First-principles data

| compound | space group | case | method | remark | result |
|---|---|---|---|---|---|
| CaCdNi₅Zn₅ | P3m1, No. 156 | - | GGA-PBEsol | - | density of states within about 0.4 eV of the Fermi level 0.638 states/eV per atom |
| δ′-Ti2N | I41/amd | - | GGA-PBE | - | density of states within about 0.4 eV of the Fermi level 0.464 states/eV per atom |
| PbSi₃ | R3m, No. 160 | Al replacing Si (Al_{Si}) (next to 3 Pb and 1 Si), 1 in 21 | revTPSS | - | density of states within about 0.4 eV of the Fermi level 0.173 states/eV per atom |
| Ca₂HfRuO₆ | I4/m, No. 87 | - | rSCAN | - | density of states within about 0.4 eV of the Fermi level 0.242 states/eV per atom; spin polarisation near the Fermi level -99.30 %; largest spin moment on one atom 1.451 μB |
| Ti₂SiGe | C2/m, No. 12 | under +2.4% of biaxial strain in the (001) plane (on the ordered crystal's own axes) | r2SCAN meta-GGA | - | density of states within about 0.4 eV of the Fermi level 0.551 states/eV per atom |
| Cu3SbSe4 | I-42m | neutral Sb-on-Cu antisite (site 1 of 2), 32-atom cell | r2SCAN meta-GGA | - | density of states within about 0.4 eV of the Fermi level 0.369 states/eV per atom |
| delta-titanium nitride | - | - | WC | - | density of states within about 0.4 eV of the Fermi level 0.412 states/eV per atom |
| TaW₂MoS₈ | P6̄m2, No. 187 | - | TPSS | - | density of states within about 0.4 eV of the Fermi level 0.172 states/eV per atom |
| iron selenide (FeSe) | - | 2D sheet | DFT-LDA | - | density of states within about 0.4 eV of the Fermi level 0.726 states/eV per atom |
| CdTiH₃F₃ | Pmmm, No. 47 | O replacing F (O_{F}) (1-fold site), 16.7% O | PW91 | doubtful | density of states within about 0.4 eV of the Fermi level 0.072 states/eV per atom |
| BaPbGe₂O₆ | P4/mmm, No. 123 | Al replacing Ge (Al_{Ge}), 25% Al | GGA-PBE | - | density of states within about 0.4 eV of the Fermi level 0.269 states/eV per atom |
| W₂CoAl₅ | P4/mmm, No. 123 | - | GGA-PBEsol | - | density of states within about 0.4 eV of the Fermi level 0.486 states/eV per atom; spin polarisation near the Fermi level -41.44 %; largest spin moment on one atom 1.248 μB |
| Ta3V3B4 | P2/m | neutral V vacancy (6-fold site), 30-atom cell | r2SCAN meta-GGA | - | density of states within about 0.4 eV of the Fermi level 0.428 states/eV per atom |
| TaNbN₂ | Pmm2, No. 25 | C replacing N (C_{N}) (next to 4 Nb and 2 Ta), 25% C | DFT-LDA | - | density of states within about 0.4 eV of the Fermi level 0.327 states/eV per atom |
| TaMoS₂Te₂ | P6̄m2, No. 187 | - | rev-vdW-DF2 | doubtful | density of states within about 0.4 eV of the Fermi level 0.565 states/eV per atom |
| Ti₂HfCN₂ | Imm2, No. 44 | Zr replacing Ti (Zr_{Ti}) (site 2 of 2), 1 in 10 | r²SCAN+rVV10 | - | density of states within about 0.4 eV of the Fermi level 0.330 states/eV per atom |